We ran WC on Ge (P-3m1) and found that its calculated E_LUMO − E_HOMO is 0.000 eV.
We ran DFT-PBE on a neutral missing silicon atom (site 6 of 10) in Ge12PbSi10Sn (P1) (24 atoms per supercell) and found that its calculated E_LUMO − E_HOMO is 0.000 eV.
We ran DFT-PBE on tantalum incorporated on the hafnium sublattice in HfPdSi (Pnma) (12.5% Ta-doped) and found that its calculated E_LUMO − E_HOMO is 0.000 eV.
When lead incorporated on the indium sublattice (next to 1 Ga and 3 S) in Ga2In2SSe3 (P3m1) (12.5% Pb-doped) is calculated with HSE03 (remark: doubtful: the step to a band edge, which was taken from another method's bands, may not hold here), the calculated E_LUMO − E_HOMO is 0.000 eV.
We ran DFT-PBEsol on a neutral native aluminum interstitial in AlAsInP (Pm) (24 atoms per supercell) and found that its calculated E_LUMO − E_HOMO is 0.000 eV.
When arsenic incorporated on the sulfur sublattice (next to 1 Cd and 3 Zn) in CdS3Zn2 (P3m1) (16.7% As-doped) is calculated with DFT-PBE, the calculated E_LUMO − E_HOMO is 0.000 eV.
We ran DFT-PBE on Ga2AlAs2Sb (Cm) and found that its calculated E_LUMO − E_HOMO is 0.081 eV.
When arsenic incorporated on the tellurium sublattice in K4SnTe4 (P-43m) (25% As-doped) is calculated with r2SCAN0, the calculated E_LUMO − E_HOMO is 0.000 eV, the total magnetization of the cell is 1 μ_B and the largest local magnetic moment (spin contribution) is 0.401 μ_B.
When chlorine incorporated on the selenium sublattice in a sheet of S4Se3TeTi4 (sublattice concentration 1/9) is calculated with DFT-PBEsol, the calculated E_LUMO − E_HOMO is 0.000 eV.
When a neutral missing antimony atom (site 2 of 2) in ordered InP0.6Sb0.4 (Cm) (30 atoms per supercell) is calculated with DFT-PBEsol, the calculated E_LUMO − E_HOMO is 0.000 eV.
When manganese incorporated on the mercury sublattice (next to 1 Se and 3 Te) in ordered HgSe0.5Te0.5 (P3m1) (sublattice concentration 1/18) is calculated with DFT (LDA) (remark: doubtful: the moment doesn't fit the electron count, so bands are partly filled on this k-mesh), the calculated E_LUMO − E_HOMO is 0.000 eV.
When a neutral missing nitrogen atom (next to 2 Al and 4 Ga) in ordered Ga0.5Al0.5N (P4/mmm) (+0.8% biaxial strain in the (001) plane, 32-atom supercell) is calculated with DFT-PBEsol, the calculated E_LUMO − E_HOMO is 0.000 eV.